When α-OPb (space group P4/nmm) (biaxially strained by -1% in the (001) plane) is calculated with DFT (LDA), the minimum optical phonon frequency ω_min at the Γ point (imaginary modes negative) is 87.51 cm⁻¹.
We ran PET-OMat-S (machine-learned potential) on AlInNSb (space group P3m1) (uniaxial strain ∥ [0001]: +2%, transverse dimensions constant) and found that its minimum optical phonon frequency ω_min at the Γ point (imaginary modes negative) is 57.12 cm⁻¹.
We ran DFT-PBEsol on NbP (space group P-6m2) and found that its minimum optical phonon frequency ω_min at the Γ point (imaginary modes negative) is 345.0 cm⁻¹.
We ran SevenNet-0 (machine-learned potential) on HfO8SiZr2 (space group P-4m2) and found that its minimum optical phonon frequency ω_min at the Γ point (imaginary modes negative) is -252.8 cm⁻¹.